With r2SCAN+rVV10, we obtain for InGaS2 in C2/c an E_form of -0.7 eV/atom.
Calculations on Mg₃Pt₂Zn₂ in C2/m with r2SCAN meta-GGA yield an E_form of -0.5 eV/atom.
Calculations on Pd2CuZn6 in P6/mmm with r2SCAN meta-GGA yield an E_form of -0.2 eV/atom.
With r2SCAN+U, we obtain for Ce₄U₂O₁₁ in C2 an E_form of -3.7 eV/atom.
With r2SCAN meta-GGA, we obtain for NbPd₅ in R32 an E_form of -0.3 eV/atom.
Calculations on MnPd₂O₆ in Pnnm with r2SCAN meta-GGA yield an E_form of -0.9 eV/atom.
Calculations on CoCuSn₄ in C2/c with r2SCAN meta-GGA yield an E_form of 0.1 eV/atom.
Calculations on Sr₂ZnBi₂ in Pbcm with r2SCAN+rVV10 yield an E_form of -0.9 eV/atom.
With r2SCAN meta-GGA, we obtain for Sc₃Au₄Ga₂ in C2/m an E_form of -0.8 eV/atom.
Calculations on Cs₂La₂CeO₆ in C2/m with r2SCAN meta-GGA yield an E_form of -3.0 eV/atom.
Calculations on Ti₅Ta₅Nb₂ in P1̄ with r2SCAN meta-GGA yield an E_form of 0.1 eV/atom.
With r2SCAN meta-GGA, we obtain for MgIrIn in P42/mmc an E_form of -0.4 eV/atom.
With r2SCAN meta-GGA, we obtain for V₄ZnInC₂ in P6̄m2 an E_form of -0.4 eV/atom.
Calculations on UV2O6 in P-31m with r2SCAN+U yield an E_form of -2.8 eV/atom.
Calculations on Na₄Sc₃MoO₈ in R3̄m with r2SCAN+U yield an E_form of -2.9 eV/atom.
With r2SCAN+rVV10, we obtain for La₃IrSb in Pnma an E_form of -1.0 eV/atom.
Calculations on Y₂NbMnSi₂ in P4̄m2 with r2SCAN meta-GGA yield an E_form of -0.6 eV/atom.
With r2SCAN meta-GGA, we obtain for La₂PtCu₃Al₄ in P4̄m2 an E_form of -0.6 eV/atom.
With r2SCAN+rVV10, we obtain for K₂NbBrCl₆ in P1 an E_form of -1.8 eV/atom.
Calculations on YSc₂Hf₃N₆ in C2/m with r2SCAN meta-GGA yield an E_form of -2.0 eV/atom.
Calculations on Pt2SnTe3 in P-3m1 with r2SCAN+rVV10 yield an E_form of -0.4 eV/atom.
With r2SCAN+rVV10, we obtain for Li2Ge3Br8 in C2/m an E_form of -0.9 eV/atom.
With r2SCAN meta-GGA, we obtain for Y₄AuO₇ in C2/m an E_form of -3.1 eV/atom.
Calculations on BiF₃ in Cmcm with r2SCAN meta-GGA yield an E_form of -2.6 eV/atom. Experimentally, BiF3 (phase not stated) has a formation enthalpy of -900 kJ/mol (298 K).
Calculations on Rb₂Co₂PaO₆ in Cm with r2SCAN+U yield an E_form of -2.2 eV/atom.
With r2SCAN meta-GGA, we obtain for BaAg3 in Pnma an E_form of -0.2 eV/atom.
Calculations on CrMoN2 in P63/mmc with r2SCAN meta-GGA yield an E_form of -0.6 eV/atom.
Calculations on HfTaMn in Imma with r2SCAN meta-GGA yield an E_form of -0.1 eV/atom.
With r2SCAN meta-GGA, we obtain for C-type GaP3O9 in Cc an E_form of -2.3 eV/atom.
Calculations on Ca3YZr2N6 in C2/m with r2SCAN meta-GGA yield an E_form of -1.6 eV/atom.
Calculations on Na₃TlNp₂Te₆ in C2/m with r2SCAN+rVV10 yield an E_form of -1.1 eV/atom.
Calculations on Sr₂Pt₄AlGe₃ in P4̄m2 with r2SCAN meta-GGA yield an E_form of -0.9 eV/atom.